Calculated properties

Compound & Space group & Case & Functional & EA [eV] \\
\hline
(100) BaI$_{4}$ surface & P$\bar{1}$ & 11.5 Å film & HSE12 & 4.31 \\